Computed values

compound, space group, method, energy width ΔE of the hyperbolic window [eV], average imaginary part of the interband relative permittivity (800–2500 nm)
BaMgZn intermetallic, P21/c, r2SCAN, 0.00, 43
BaCu2Ga3 intermetallic, P6/mmm, r2SCAN, 0.00, 33
PdAu intermetallic, C2/m, r2SCAN, 0.00, 35
La2Mg4NiAg intermetallic, Amm2, r2SCAN, 0.00, 37
Pd3PtAs2, Cmc21, r2SCAN, 0.00, 49
Hf2TiN2, Pnma, r2SCAN, 0.00, 33
Y6Ni2In intermetallic, Immm, r2SCAN, 0.00, 37
Ag5Ga2Al2, C2/m, r2SCAN, 0.00, 61
lanthanum copper gallium germanide (LaCuGaGe2), I-4m2, r2SCAN, 0.00, 30
Pt3As2, Ibam, r2SCAN, 0.00, 43
cobalt iron nitride (Co3FeN4), I-42m, r2SCAN, 0.00, 61
Ca3Ir intermetallic, Pnma, r2SCAN, 0.00, 27